compound  system  theory  remark  result
α-germanium  cobalt at an interstitial site, at the measured lattice, charge +1, spin 1, about Td symmetry, nucleus: Ge with 4 Ge at 2.45 to 2.49 Å and 1 Co at 2.85 Å, 2.85 Å from the atom with the most spin, mean of 6 alike  DD-PBE0 on HSE06 geometries  -  atomic spin population (Voronoi partitioning) -0.003 electrons
the reaction AlCpI2* → AlI2* + (Cp)* on Al-terminated Ni2Al3(10-11)  -  harmonic transition-state theory on optB88-vdW//rev-vdW-DF2  the same calculation in rev-vdW-DF2 missed its lab check on barriers  log10 of the site-normalized backward rate constant in s⁻¹ at unit coverages, 300 °C 4.4; log10 γ at 300 °C, γ = reaction probability per gas-surface collision 0.0